rhombohedral CsRbGa2Br8 in R-3, rhombohedral
functional: HSE06
calculated Eg: 4.93 eV

orthorhombic LiLaTe2 in Pmmn, orthorhombic
functional: r2SCAN+rVV10 shifted to the HSE06 gap
calculated blueshift of the absorption onset from the bandgap: 0.33 eV
threshold energy for direct absorption of 10 per micrometer: 2.71 eV
absorption coefficient at 589 nm from direct transitions: 3.8 per μm
ideal PCE at 0.5 μm absorber thickness (direct transitions only): 23.1 %